a-InGaZnO4, O atom (bonded to 2 In and 2 Zn; 3.53 Å from the defect) at interstitial H (charge -1; as a hydroxyl; nearest metals Ga at 2.5 Å, In at 2.7 Å, In at 2.9 Å, In at 2.9 Å and Zn at 3.0 Å) / HSE06 on r2SCAN geometries (remark: such values missed their lab check; a learned potential made the glass; it may ionize in a larger cell; metals trap two of the electrons, and in HSE06 such forms are almost never as stable as charge +1; includes a lasting rearrangement of the glass) / ¹⁷O quadrupolar coupling constant C_Q: 1.96 MHz